Computed values

| crystal | space group | system | theory | remark | result |
|---|---|---|---|---|---|
| perovskite Ti₃AlC | - | isolated Ga solute atom | r2SCAN meta-GGA | it replaces Al; with a chemical potential of -0.95 eV for the replaced atom | solution energy relative to the elemental solute -1.15 eV |
| AlB2-type TaB₂ | P6/mmm, hexagonal | dilute Zr atom occupying a Ta lattice site | r2SCAN meta-GGA | with a chemical potential of -1.32 eV for the replaced atom | solution energy relative to the elemental solute -2.51 eV |
| rhombohedral BaMo₆S₈ | R3̄, rhombohedral | isolated Pd solute atom | r2SCAN meta-GGA | it replaces Mo; with a chemical potential of -0.27 eV for the replaced atom | solution energy relative to the elemental solute 1.11 eV |
| cubic La₅Ru₃Al₂ | I2₁3, cubic | isolated Ge solute atom | r2SCAN meta-GGA | it replaces Al; with a chemical potential of -1.09 eV for the replaced atom | solution energy relative to the elemental solute -1.68 eV |
| cubic Ti₃ZnN | Pm3̄m, cubic | isolated Cu solute atom | r2SCAN meta-GGA | it replaces Zn; with a chemical potential of -0.54 eV for the replaced atom | solution energy relative to the elemental solute -0.10 eV |
| cubic Tb₄Sb₃ | I4̄3d, cubic | isolated Si solute atom | r2SCAN+rVV10 | it replaces Sb; with a chemical potential of -2.51 eV for the replaced atom | solution energy relative to the elemental solute -1.59 eV |
| tetragonal Sr₂RhO₄ | I4₁/acd, tetragonal | isolated In solute atom | r2SCAN meta-GGA | it replaces Rh; with a chemical potential of -1.2 eV for the replaced atom | solution energy relative to the elemental solute -2.51 eV |
| hexagonal Rh₂Al₅ | P6₃/mmc, hexagonal | isolated Au solute atom | r2SCAN meta-GGA | it replaces Rh; with a chemical potential of -2.72 eV for the replaced atom | solution energy relative to the elemental solute -0.55 eV |
| orthorhombic Ti₂Ge₃Si | C222₁, orthorhombic | isolated V solute atom | r2SCAN meta-GGA | it replaces Ti; with a chemical potential of -1.33 eV for the replaced atom | solution energy relative to the elemental solute -0.63 eV |
| tetragonal TaMoN | P4/nmm, tetragonal | dilute O atom occupying a N lattice site | r2SCAN meta-GGA | with a chemical potential of -2.13 eV for the replaced atom | solution energy relative to the elemental solute -2.99 eV |
| orthorhombic Cr₃B₄ | Immm, orthorhombic | dilute Hf atom occupying a Cr lattice site | r2SCAN meta-GGA | with a chemical potential of -0.64 eV for the replaced atom | solution energy relative to the elemental solute -1.44 eV |
| tetragonal DyRu₂Si₂ | I4/mmm, tetragonal | isolated Zr solute atom | r2SCAN meta-GGA | it replaces Dy; with a chemical potential of -2.26 eV for the replaced atom | solution energy relative to the elemental solute -1.46 eV |
| CaAuBi | F-43m | dilute Al solute | r2SCAN+rVV10 | it replaces Bi; with a chemical potential of -0.56 eV for the replaced atom | solution energy relative to the elemental solute -0.26 eV |
| wurtzite-stannite Ag₂HgSnSe₄ | - | isolated Si solute atom | r2SCAN+rVV10 | it replaces Sn; with a chemical potential of -1.24 eV for the replaced atom | solution energy relative to the elemental solute -1.42 eV |
| orthorhombic ScPtZn | Cmcm, orthorhombic | isolated S solute atom | r2SCAN meta-GGA | it replaces Pt; with a chemical potential of -2.18 eV for the replaced atom | solution energy relative to the elemental solute -1.91 eV |
| orthorhombic Ti₃Al | Pmmn, orthorhombic | isolated Cu solute atom | r2SCAN meta-GGA | it replaces Al; with a chemical potential of -1.13 eV for the replaced atom | solution energy relative to the elemental solute 0.17 eV |
| tetragonal InBi | P4/nmm, tetragonal | isolated Mn solute atom | r2SCAN+rVV10 | it replaces In; with a chemical potential of -0.05 eV for the replaced atom | solution energy relative to the elemental solute 0.67 eV |
| hexagonal Ta₂N | P3̄1m, trigonal | isolated Cu solute atom | r2SCAN meta-GGA | it replaces Ta; with a chemical potential of -0.39 eV for the replaced atom | solution energy relative to the elemental solute 2.14 eV |
| tetragonal SrMg₄Sn₂ | P4₂/mnm, tetragonal | isolated Ca solute atom | r2SCAN meta-GGA | it replaces Sr; with a chemical potential of -1.22 eV for the replaced atom | solution energy relative to the elemental solute -0.90 eV |
| BaAu2 | P6/mmm | dilute Al solute | r2SCAN meta-GGA | it replaces Au; with a chemical potential of -0.87 eV for the replaced atom | solution energy relative to the elemental solute -0.16 eV |
| orthorhombic BiTi₈O₇ | Cmmm, orthorhombic | isolated S solute atom | r2SCAN meta-GGA | it replaces O; with a chemical potential of -5.18 eV for the replaced atom | solution energy relative to the elemental solute -1.74 eV |
| cubic Mn | P4₁32, cubic | isolated Sb solute atom | r2SCAN meta-GGA | it replaces Mn | solution energy relative to the elemental solute -0.27 eV; ΔV 5.9 Å³ per solute atom |
| Pd7Se2 | P21/c | dilute Ta solute | r2SCAN meta-GGA | it replaces Se; with a chemical potential of -0.8 eV for the replaced atom | solution energy relative to the elemental solute -1.42 eV |
| θ-CuAl2 | I4/mcm | dilute Mo solute | r2SCAN meta-GGA | it replaces Al; with a chemical potential of 0.0 eV for the replaced atom | solution energy relative to the elemental solute 0.65 eV |
| ZrSi2 | Cmcm | dilute Al solute | r2SCAN meta-GGA | it replaces Si; with a chemical potential of -0.01 eV for the replaced atom | solution energy relative to the elemental solute -0.09 eV |
| NbN | Fm-3m | dilute Ir solute | r2SCAN meta-GGA | it replaces N; with a chemical potential of -1.78 eV for the replaced atom | solution energy relative to the elemental solute 3.18 eV |
| TiSb2 | I4/mcm | dilute Mn solute | r2SCAN meta-GGA | it replaces Ti; with a chemical potential of -1.25 eV for the replaced atom | solution energy relative to the elemental solute 0.27 eV |
| orthorhombic SrPtIn | Pnma, orthorhombic | isolated Al solute atom | r2SCAN meta-GGA | it replaces In; with a chemical potential of -0.7 eV for the replaced atom | solution energy relative to the elemental solute -0.71 eV |
| hexagonal MoRu₃ | P6̄m2, hexagonal | isolated Sr solute atom | r2SCAN meta-GGA | it replaces Ru; with a chemical potential of -0.04 eV for the replaced atom | solution energy relative to the elemental solute 3.81 eV |
| FeB-type TiSi | Pnma | dilute Ga solute | r2SCAN meta-GGA | it replaces Si; with a chemical potential of -0.59 eV for the replaced atom | solution energy relative to the elemental solute -0.05 eV |
| orthorhombic NbPd₂ | Immm, orthorhombic | isolated Ca solute atom | r2SCAN meta-GGA | it replaces Nb; with a chemical potential of -0.39 eV for the replaced atom | solution energy relative to the elemental solute 0.41 eV |
| hexagonal TaN | P6̄2m, hexagonal | dilute F atom occupying a N lattice site | r2SCAN meta-GGA | with a chemical potential of -2.33 eV for the replaced atom | solution energy relative to the elemental solute 0.08 eV |